A (100)-oriented slab of Ta2NbAl2 (~14 Å thick, indexed on the ordered crystal's axes, outermost Al replaced by Ga) was studied in r²SCAN, where its density of states within about 0.2 eV of the Fermi level equals 0.569 states/eV per atom. A neutral Li interstitial in CsLaPbF6 (P3) (27-atom cell, from the pure elements) was studied in r2SCAN+rVV10, where its formation energy equals 0.2 eV. Within GGA-PBEsol, Zr4CoNi (Cmme) is found to have a volume of 18 Å³/atom. A two-dimensional structure of Sn3S4Se2 (C2/m) (1-layer) was studied in LDA, where its ionization potential equals 6.3 eV. Within MACE-MPA-0+D3(BJ) (machine-learned potential), a neutral vacancy on the K sublattice in K2MgSnTe4 (I-42m) (32-site supercell, all Δμ = 0 relative to the elemental phases) is found to have a formation energy of 2.6 eV. Within GGA-PBEsol, the (110) surface plane of Rb2VF2Cl4 (C2/m) (22.4-Å-thick slab) is found to have an electron affinity of 5.1 eV. Within optB86b-vdW, a Rh substitutional on In in thortveitite-type indium pyrosilicate (1 out of 8) (remark: doubtful: it includes the strain energy of another functional's geometry) is found to have a substitution energy of 3.3 eV. CsCuCdS2 (Cmme) was studied in HSE06, where its formation energy equals -0.9 eV/atom. GdPd2Si2 (Fmmm) was studied in SevenNet-0 (machine-learned potential), where its volume equals 17 Å³/atom. The (0001) surface plane of RhCu2 (P-3m1) (12.5-Å-thick slab) was studied in HSE12s (remark: doubtful: it includes the strain energy of another functional's geometry), where its surface energy equals 1.4 J/m2. Within r²SCAN, Ge substituting for As in Sr2Ru2As2N (C2/m) (1 in 8) is found to have a lattice constant a of 11.50 Å, a lattice constant b of 4.011 Å, a lattice constant c of 7.236 Å, a mean distance from the doped site to its 3 nearest neighbours of 2.460 Å and a change in volume per atom of 0.088 %. The (100) surface plane of TiMoCu (P4/nmm) (6.2-Å-thick slab) was studied in r2SCAN+D3(BJ), where its density of states within about 0.2 eV of the Fermi level equals 1.067 states/eV per atom. Within GGA-PBEsol, TiIr4Zn2Ga (P4/mmm) is found to have a density of states within about 0.4 eV of the Fermi level of 0.206 states/eV per atom. Within GGA-PBEsol, LaLu3Cr4C2Si4 (Amm2) is found to have a volume of 16 Å³/atom. Within r2SCAN+SOC, a neutral Au antisite on the In site (site 1 of 2) in Zr4AuIn3 (P4/mmm) (cell size N_atoms = 32) is found to have a density of states within about 0.4 eV of the Fermi level of 0.676 states/eV per atom. Within r2SCAN+rVV10, a neutral Pd vacancy in PdNiIn4 (Fmmm) (24-atom cell) is found to have a density of states within about 0.4 eV of the Fermi level of 0.423 states/eV per atom.